Computed values

GeO, Al-for-Ge substitution (Al_{Ge}) in a sheet, 25% Al doping | SCAN+rVV10 | total magnetization of the cell: 1 μ_B | largest on-site spin moment: 0.169 μ_B
TaNb5C6 (P-3m1), Si substituting for C (site 3 of 3), 1 in 24 | r²SCAN+SOC | DOS within ~0.4 eV of EF: 0.336 states/eV per atom
HfZr2SnO8 (hafnium zirconium tin oxide) (P-42m) | AM05 | average electron effective mass: 0.96 m0
MgZrRh (Pnma) | DFT (PBEsol) | Debye temperature (elastic): 326.4 K
BaAu2GaSi (barium gold gallium silicide) (P4/nmm), (100) surface plane, 6.8 Å thick layer | hybrid DFT (HSE06) | DOS within ~0.2 eV of EF: 0.478 states/eV per atom
Sr4SbBr5(100) (C2/m), 9.2 Å thick layer | sX-LDA | calculated minimum vertical band gap: 1.884 eV
CaPS3 (R-3), 2D form, N = 3 layers | r²SCAN+D4 | conduction band minimum below the vacuum level: 3.94 eV
MgYSc4Se8 (magnesium yttrium scandium selenide) (R3m), neutral Sc monovacancy (V_{Sc}) (4-fold site), 28-atom supercell, referenced to the pure elements | DFT (r2SCAN) | ΔEf: 2.95 eV
Zr2AuB2 (zirconium gold boride) (Cmmm), (110) surface plane, 6.1 Å thick layer | PET-MAD-S 1.6 (machine-learned potential) | surface energy: 2.57 J m-2
intermetallic Mg4Au2In(10-11) (R-3m), 7.9 Å thick layer | DFT (r2SCAN) | average nearest-neighbor distance ⟨dNN⟩: 2.700 Å | film thickness (nucleus to nucleus): 6.973 Å | closest atom–atom distance: 2.631 Å
Mg2HgZnS4 (magnesium mercury zinc sulfide) (R3m), Se-for-S substitution (Se_{S}) (next to 4 Mg), 6.25% Se doping | HISS (remark: doubtful: differences from other cells or methods may come from unequal k-meshes, smearings or other settings) | calculated largest energy gap near the Fermi level: 2.558 eV | calculated E_gap (HOMO-LUMO): 2.558 eV
MgTe (F-43m), Hf substituting for Mg, 1 in 16 | DFT (r2SCAN) | total magnetization of the cell: 2 μ_B | largest on-site spin moment: 1.142 μ_B
LiNaCs2Ge2F12 (C2) | TASK | average electron effective mass: 0.99 m0
ZrTi3Pd12 (P4/mmm), neutral Zr-on-Pd antisite (site 1 of 5), 32-atom cell | DFT (PBEsol) | DOS within ~0.4 eV of EF: 0.456 states/eV per atom
CaLaRh4In2 (P-6m2), neutral La-on-In antisite, 32-atom cell, from the pure elements | DFT (r2SCAN) | ΔEf: -0.74 eV
CaRhBi2 (P4/nmm), (100) surface, 6.8 Å film | DFT (PBEsol) | DOS within ~0.2 eV of EF: 0.556 states/eV per atom